DFT results

[r2SCAN+rVV10] intermetallic Ni4AgAl5 (P4/mmm, #123), (101) slab, film thickness 11.3 Å: γ_surf = 2.36 J m⁻²
[PET-MAD-S 1.6 (machine-learned potential)] intermetallic MgYAu4Al2 (R-3m, #166), point defect V_Mg^{×}, 32-atom supercell, referenced to the pure elements: formation energy E_f = 1.31 eV
[BLYP] La2Ir4GaSi3 (lanthanum iridium gallium silicide) (P-4m2, #115), point defect Ga_Si^{×} (5-fold site), 30-atom simulation cell: DOS within ~0.4 eV of E_F = 0.553 states/eV per atom
[r2SCAN] K2Pd2CoS4 (potassium palladium cobalt sulfide) (Fmmm, #69), (110) slab, film thickness 5.3 Å: ionisation energy = 3.38 eV
[LDA] Zr3C (zirconium carbide) (R-3m, #166), (11-20) slab, film thickness 8.1 Å (remark: doubtful: it includes the strain energy of another functional's geometry): γ_surf = 2.23 J m⁻²
[PBEsol] intermetallic CrIr3 (Pmmn, #59), point defect V_Ir^{×} (site 2 of 2), 32-atom host supercell, Cr-rich regime: formation energy E_f = 2.48 eV
[r2SCAN+SOC] intermetallic MoPd2Au2 (P-3m1, #164), (10-10) slab, film thickness 4.8 Å: DOS within ~0.2 eV of E_F = 0.543 states/eV per atom
[HSE06] InAlP2 (Pmm2), neutral Cu interstitial, 24-atom cell: computed largest E_g near the Fermi energy = 1.496 eV, computed electronic gap between occupied and empty levels = 0.000 eV [experimental value: Al0.5In0.5P (alloy, F-43m): smallest direct gap = 2.61 eV (film, 6e+17 carriers per cm³, p-type cladding layer in laser structure, photoreflectance)]
[r2SCAN] Ta3W2N5 (tantalum tungsten nitride) (Amm2, #38), point defect V_Ta^{×} (site 3 of 3), 50-atom simulation cell: DOS within ~0.4 eV of E_F = 0.270 states/eV per atom
[r2SCAN] intermetallic TiV5W2 (I4/mmm, #139), point defect Sc_Ti, 1-in-4 replacement: DOS within ~0.4 eV of E_F = 1.356 states/eV per atom
[HSE06] Ta3Mo3C4 (P4mm), (110) surface, 4.4 Å film: computed band-gap energy = 0.00 eV
[PBEsol] Cu2HgSiS2Se2 (C2, #5), vanadium on the Si site, 1-in-4 replacement (remark: doubtful: the moment doesn't fit the electron count, so bands are partly filled on this k-mesh): M_tot per cell = 0.778 μB, maximum site-projected spin moment = 0.800 μB
[rMGGAC] FrCrSe2 (R3m), (11-20) surface, 3.9 Å film: maximum site-projected spin moment = 3.291 μB
[r2SCAN] Mg3HgO2S2 (C2, #5): transverse sound velocity v_t of the polycrystalline aggregate = 2.415 km s⁻¹, θ_D^el = 311.6 K
[MACE-MPA-0+D3(BJ) (machine-learned potential)] In4GaAs4Sb (Cm): bulk modulus B = 54 GPa
[r2SCAN+SOC] Ge7Si (P21/m, #11), point defect V_Si^{×}, 64-atom host supercell, Ge-rich regime (remark: doubtful: it includes the strain energy of another functional's geometry): formation energy E_f = 2.89 eV
[r2SCAN+D3(BJ)-ATM] MoTe2, V substituting for Mo in a sheet, 1 in 12 (remark: doubtful): substitutional energy = 0.12 eV
[r2SCANh] KH3Cu2P2O8F2 (C2/m, #12), point defect V_P^{×}, 36-atom simulation cell: computed largest E_g near the Fermi energy = 2.183 eV, computed electronic gap between occupied and empty levels = 1.281 eV, M_tot per cell = 7 μB, maximum site-projected spin moment = 1.007 μB
[HSE06] intermetallic SrPdZnSn2, (100)-oriented film, slab thickness of about 9 Å, indexed in the ordered cell, Pd atoms nearest the surface replaced with Pt (remark: doubtful): DOS within ~0.2 eV of E_F = 0.432 states/eV per atom
[LDA] intermetallic Fe3Co2 (I4/mmm, #139), (001) slab, film thickness 14.1 Å: DOS within ~0.2 eV of E_F = 1.045 states/eV per atom, spin polarisation near the Fermi level = -60.04 %, maximum site-projected spin moment = 2.811 μB
[HSE06] AgCl (silver chloride) (R3m, #160), (11-20) slab, film thickness 4.2 Å: electron affinity (EA) = 3.61 eV [experimental value: AgCl (Fm-3m): electron affinity = 3 eV]
[HSE06] β-Y2Si2O7 (C2/m, #12), point defect Ba_Y, 1-in-6 replacement: computed largest E_g near the Fermi energy = 5.898 eV, computed electronic gap between occupied and empty levels = 0.352 eV, M_tot per cell = 1 μB, maximum site-projected spin moment = 0.281 μB
[DD-r2SCANH] SnS2 (tin sulfide) (R-3m, #166), point defect Be_Sn (site 2 of 2), 1-in-12 replacement: computed largest E_g near the Fermi energy = 2.162 eV, computed electronic gap between occupied and empty levels = 2.162 eV [experimental value: SnS2 (P-3m1): band gap = 2.1 eV (n-type)]
[SCAN+rVV10] In2Te (Cmcm), (100) surface, 4.3 Å film: computed band-gap energy = 0.00 eV